LAK on r²SCAN geometries gives an In atom (bonded to 5 O at 2.04 to 2.29 Å) in non-crystalline In-Ga oxide of metal composition In:Ga = 2:1 (non-defective cell, melt-quench realization 5) (remark: such values missed their lab check, which had only other elements; a learned potential made the glass) a quadrupole coupling C_Q of ¹¹⁵In of 240 MHz. HSE06 hybrid DFT predicts that oxygen vacancy near the a-La2O3/a-HfO2 interface (at a depth of 1.2 Å in amorphous HfO2 from interface 2, with 3 Hf and 1 La nearest neighbors, EF = E_VBM of a-La2O3, relative to molecular O2) (remark: one site in one model; not checked against measurements) has a formation energy (charge +1) of 2.40 eV and a formation energy (charge 0) of 6.26 eV. r²SCAN+rVV10//rev-vdW-DF2 predicts that adsorbed CHOH on the iridium (211) surface already bearing 1.6 methylcyclopentadienyl groups per square nanometer (A = 1.82 nm²) (remark: the same calculation in rev-vdW-DF2 missed its lab check on clean surfaces) has a formation energy (against CH4(g), H2O(g) and H2(g)) of 0.45 eV. DFT (PBEsol) gives a BaTiO3-based perovskite alloy with 4 La on the Ba sublattice and 4 Sc on the Ti sublattice per 8 formula units (SQS (one configuration), zero-stress relaxation, monoclinic Cc, pseudocubic a ≤ b ≤ c, single domain at 0 K, constant strain (clamped)) (remark: the same calculation in r2SCAN+rVV10 missed its lab check; the cell is polar, so this may be a frozen ferroelectric's response) a lowest principal static permittivity of 47.1, a middle principal static permittivity of 51.9 and a highest principal static permittivity of 60.8. PBEsol ΔSCF on r²SCAN+rVV10 geometries gives a C atom (bonded to 2 H, C and S) of intact adsorbed EtSH on clean Si(111) 2×2, adatom/rest-atom reconstructed (adsorbed at an areal density of 0.65/nm²) (remark: not checked against measurements; the real surface's full reconstruction is left out; at best metastable, as a reacted form is lower; less sure, as electrons probably drifted into a level that the hole pulls down) a core-level C 1s binding-energy shift (relative to C bonded to 2 H, C and S in gaseous EtSH) of -0.58 eV. optB88-vdW//rev-vdW-DF2 gives SiH3N(CH3)2 adsorbed on Si-terminated CoSi2(111) precovered with 2.7 Me-amd per nm² (1.49 nm² cell, Me-amd: N,N'-dimethylacetamidinate) (remark: the same calculation in rev-vdW-DF2 missed its lab check on clean surfaces; an adsorbed state may be short-lived; the layer has a lower arrangement that the search missed) an adsorption energy (negative if bound) of -0.59 eV. r2SCAN meta-GGA predicts that C on O's site in rutile SnO2 [P42/mnm] (net spin 1 μB at charge +5 and 0 μB at charge +4, in a metastable form at charge +4) (remark: it has rearranged away from the named sites; one charge is never the lowest (negative U); the same atoms are lower as another defect; an unsure charge correction) has a mass-weighted displacement ΔQ between the charge states (+5/+4) of 4.12 amu^½ Å and a largest displacement of an atom between the charge states (+5/+4) of 0.23 Å. HSE06 hybrid DFT gives an O vacancy (charge +1; the missing O was bonded to 4 In; nearest metals In at 2.2 Å, In at 2.3 Å, In at 2.4 Å and In at 2.7 Å) in amorphous oxide with a metal composition of In:Ga:Zn = 10:1:1 (remark: not checked against measurements; a learned potential made the glass; it may ionize in a larger cell) an energy relative to the mean of the two neighbouring charge states (positive if this form is never stable) of 1.40 eV. PBEsol ΔSCF on r²SCAN+rVV10 geometries gives an Al atom (in C2H6Al; bonded to 2 C, and to 2 N of the surface) of the adsorbed product of the step N-H* + AlMe3 → N-AlMe2* + CH4 on TiN(111) with a full NH adlayer extending the nitrogen sublattice (adsorbed at an areal density of 1.08/nm²) (remark: its lab check passed, but had no case like this; an idealized termination; its calibration, in a metal, may not carry over; the product may have lower forms) a core-level Al 2p3/2 binding energy (from the Fermi level, calibrated to one measured line) of 72.94 eV. r2SCAN meta-GGA predicts that an O atom (bonded to 2 In and 2 Zn; 2.86 Å from the defect) at an O vacancy holding one H (charge +1; as H on metal; the missing O was bonded to 2 In and 2 Zn; nearest metals Zn at 1.9 Å, In at 2.2 Å, In at 2.4 Å, Zn at 2.7 Å and Zn at 3.6 Å) in non-crystalline In-Zn oxide of metal composition In:Zn = 1:5 (remark: such values missed their lab check; a learned potential made the glass) has a quadrupole coupling C_Q of ¹⁷O of 2.42 MHz and a field-gradient asymmetry η of 0.10. r²SCAN+rVV10 + harmonic transition-state theory on rescaled r²SCAN geometries and vibrations gives I interstitial migration in Ni3Si (trinickel silicide) [#221] (I on the Si sublattice in equilibrium, displaced Si ejected, ambient 1 bar HI plus 1 bar H2, dilute-limit, compound formation neglected) (remark: not checked against measurements; the lowest interstitial has a host atom off its site, which may take a high barrier to reach; the whole cell distorts with the interstitial, so it may depend much on the cell's size; the small cell strains the interstitial, raising its energy; the small cell strains the saddle, raising its energy; one saddle of the network is mostly a move of host atoms, with an assumed prefactor; a lower path may have been missed; reaching this path from the most stable site may cost more) a log10 of the permeability in atoms/(m s) (100 °C) of -118.8, a log10 of the permeability in atoms/(m s) (400 °C) of -58.4 and a log10 of the permeability in atoms/(m s) (800 °C) of -30.2. HSE06 hybrid DFT predicts that Ga-site B next to a vacant Ga site (BGa–VGa) in cubic gallium arsenide (charge 0, spin 3/2, about Cs symmetry, nucleus: As with 4 Ga at 2.45 to 2.47 Å, 7.27 Å from the atom with the most spin, mean of 2 alike) (remark: the ground state is unsure; rough, as it's sensitive to the k-mesh) has a quadrupole coupling eQVzz/h of ⁷⁵As of 18.9 MHz and a field-gradient asymmetry η of 0.12. r²SCAN+rVV10 gives an isolated Ga adatom on single-layer MoTe2 (remark: this method missed its lab check on barriers) a hopping diffusion barrier in the easiest direction of 0.253 eV. BEEF-vdW on rev-vdW-DF2 geometries predicts that an ordered monolayer of the phosphonic acid C12H27O3P (R-PO(OH)2 → RPO3H* + ½ H2, R = dodecyl) on pristine Ti(0001) (4.49 molecules/nm², 1 per cell) (remark: this kind of calculation missed its lab check; r2SCAN+rVV10's magnetism here may be an artefact; such changes were mostly too negative; without spin, though the layer may be magnetic) has a change in work function on coating of -2.03 eV. r²SCAN with a full core hole predicts that an O atom (of a hydroxyl; neighbours Zn at 2.02 Å (which has 4 O), Zn at 2.11 Å (5 O), Zn at 2.12 Å (4 O); H at 0.968 Å; 0.97 Å from the defect) at interstitial H (charge +1; as a hydroxyl; nearest metals Zn at 2.3 Å, Zn at 2.4 Å, Zn at 2.5 Å, Zn at 2.7 Å and Zn at 2.7 Å) in non-crystalline Ga-Zn oxide of metal composition Ga:Zn = 1:5 (remark: such values missed their lab check; a learned potential made the glass; includes a lasting rearrangement of the glass) has a shift of the onset of the O K-edge absorption (relative to the same atom without the defect) of 1.72 eV and a shift of the centroid of the O K-edge absorption (relative to the same atom without the defect) of 0.64 eV. LAK on r²SCAN geometries predicts that a Ga atom (neighbours O at 1.81, 1.84, 1.84 and 1.89 Å; nearest metal Zn at 2.87 Å; 3.58 Å from the defect) at interstitial H (charge +1; as a hydroxyl; nearest metals Zn at 2.4 Å, Ga at 2.4 Å, Ga at 2.6 Å, Zn at 2.6 Å and Ga at 2.8 Å) in non-crystalline Ga-Zn oxide of metal composition Ga:Zn = 2:1 (remark: such values missed their lab check; a learned potential made the glass; includes a lasting rearrangement of the glass) has a quadrupole coupling C_Q of ⁷¹Ga of 18.5 MHz and a field-gradient asymmetry η of 0.12. LDA on r²SCAN+rVV10 geometries gives the 10-cation-layer rutile (P42/mnm) TiO2(001) slab in vacuum (2×2 slab, coverage of 8 HF per 84 Å² on each face) (remark: not checked against measurements) a surface energy (mean of both faces, relative to the crystal and free HF at 0 K) of -1.31 J/m2 and an energy change from the bare film (per HF taken up, negative if favorable) of -1.900 eV. BEEF-vdW on rescaled rev-vdW-DF2 geometries gives Co/Si-terminated CoSi(100) with one Si atom 0.6 Å below the surface replaced by Sc (remark: the same calculation in rev-vdW-DF2 missed its lab check on pure metals; the clean slab may be magnetic) a substitution energy (Sc taken from solid Sc, Si returned to solid Si) of -0.05 eV. HSE06 hybrid DFT gives a substitutional N impurity next to a substitutional Sn impurity (NGe–SnGe) in diamond-cubic germanium (net magnetization 1 μB (q = 0), 0 μB (q = -1)) (remark: one vibration describes it poorly; from an extrapolated curve; such values missed their lab check) a Huang Rhys factor (charge 0, from the geometry of charge -1) of 23. r2SCAN meta-GGA gives the Co_Cu + H_i defect complex in Cu (copper) [#225] (supercell of 108 sites, pair distance 1.63 Å, 3 shared host neighbours, H with 3 neighbouring Cu) a change in the relaxation volume on pairing of 0.9 Å³, a largest displacement of a host atom of 0.10 Å, a Bader charge of Co of 0.24 e, a shortest Co-Cu distance of 2.48 Å, a displacement of Co off the lattice site of 0.08 Å and a Bader charge of H of -0.29 e. r2SCAN meta-GGA gives Si-site Sb (SbSi) in TaSi2 (tantalum disilicide) [#180] a Bader charge of Sb of -0.44 e, a magnetic moment of Sb of 0 μB, a relaxation volume of 9.2 Å³, a shortest Sb-Ta distance of 2.68 Å and a shortest Sb-Si distance of 2.69 Å. HSE06 hybrid DFT predicts that O-site F next to a vacant Ga site (FO–VGa) in monoclinic gallium(III) oxide (Ga site: 4-fold O coordination, mean distance 1.84 Å, O site: 3-fold Ga coordination, mean distance 1.91 Å, net moment 1 μB (q = -1) and 0 μB (q = -2), metastable geometry for q = -2) has a transition level above valence band (-1/-2) of 2.23 eV and a transition level below conduction band (-1/-2) of 1.98 eV. DFT (PBEsol) predicts that the band of the O-H stretch of hydrogen-bonded OH bonded to Mo (one mode per cell) at the reacting site after the step O-MoOCl3* + H2O → O-MoOCl2(OH)* + HCl (earlier: MoOCl4 binds at O-H and loses Cl as HCl) on OH-terminated α-cristobalite SiO2(101) with 4.9 single Si-OH groups per nm² (simulation cell of 1.6 nm²) (remark: such values missed their lab check in r2SCAN+rVV10; the product may have lower forms) has a harmonic wavenumber of 2814 cm-1. HSE06+D3(BJ)//r²SCAN+rVV10 predicts that a 2-atom Co cluster on bare monoclinic ZrO2(-111) (lowest form found, unreacted with the surface) (remark: the same calculation in r2SCAN+rVV10 missed its lab check) has a binding energy per atom against free atoms (positive if bound) of 2.14 eV. r2SCAN meta-GGA predicts that O-site C next to Al-site Hf (CO–HfAl) in corundum (aluminum oxide) (charge -1, atom: C with 3 Al at 1.85 to 1.94 Å and 1 Hf at 1.97 Å, part of the defect) has a Bader charge of C (ground state) of -2.46 e. ωB97M-V//ωB97X-D3(BJ) gives gaseous Pt(MeCp)HMe2 (name: hydridodimethyl(methylcyclopentadienyl)platinum) a change in the cation's energy on relaxing from the neutral's geometry (the cation is rearranged) of -1.00 eV. a mean-field microkinetic model on rev-vdW-DF2 (worse than guessing on published processes) gives Mo(C6H6)2/Si3H8 thermal ALD of MoSi2 on Mo/Si-terminated tetragonal MoSi2(110) (doses: 10 Pa for 2 s then 100 Pa for 10 s, with 5 s purges) (remark: this model missed its lab check; the model has no sink for the precursor's carbon, so any that stays limits growth; no growth of MoSi2, with solid SiC favoured; that may be false, as this functional puts deposition too far uphill) a net Mo growth per cycle (200 °C) of 0.00 atoms/nm² and a net Si growth per cycle (200 °C) of 0.00 atoms/nm². ωB97M-V/SMD//B3LYP-D4 gives the aqueous cleavage of the Si-Si bond of SiF3-SiH2CH3 (a cluster model of carbon-doped silicon) by HF2⁻ (3 further explicit waters, etchant at 1 mol/L, associative path) (remark: this method missed its lab check) a gas-phase electronic part of the Gibbs energy barrier at 25 °C of 125.0 kJ/mol, a continuum solvation part of the Gibbs energy barrier at 25 °C of -43.7 kJ/mol, a zero-point part of the Gibbs energy barrier at 25 °C of -4.0 kJ/mol, a thermal enthalpy part of the Gibbs energy barrier at 25 °C of -5.2 kJ/mol and an entropic (-TΔS) part of the Gibbs energy barrier at 25 °C of 14.4 kJ/mol. PBEsol on rescaled r²SCAN geometries gives an interstitial P atom (P_i) in Mo3Si (trimolybdenum silicide) [#223] (at 1 bar P2, assuming no compound formation) (remark: not checked against measurements) a log10 of the solubility in P atoms per host atom (100 °C) of -59.9, a log10 of the solubility in P atoms per host atom (400 °C) of -35.0 and a log10 of the solubility in P atoms per host atom (800 °C) of -23.4. RPBE on r²SCAN geometries predicts that Ti-site Re (ReTi) in TiSi (titanium monosilicide) [#62] (remark: not checked against measurements) has a solution energy (against bulk Re and bulk Ti) of 1.75 eV. ωB97X-D3(BJ) gives the gas-phase addition Nb((CH3)3CN)(N(CH3)2)3 + HI → Nb((CH3)3CNH)(N(CH3)2)3I a Hirshfeld charge on the Nb in the first reactant of 0.78 e, a H-I distance (reacting bond in the second reactant) of 1.61 Å and a H-I Mayer bond order (reacting bond in the second reactant) of 0.99. HSE06 (partly with r²SCAN force constants) + T-matrix and Boltzmann transport gives interstitial Ni in bixbyite In2O3 [Ia-3] (charge +4, no free-carrier scattering) (remark: the same calculation in r2SCAN missed its lab check on dopants that give free carriers; the defect's scattering is probably a little low) a lattice thermal conductivity at 300 K (1e17 defects/cm³) of 12.7 W/(m K), a lattice thermal conductivity at 300 K (1e18 defects/cm³) of 12.6 W/(m K), a lattice thermal conductivity at 300 K (1e19 defects/cm³) of 11.6 W/(m K) and a lattice thermal conductivity at 300 K (1e20 defects/cm³) of 7.75 W/(m K).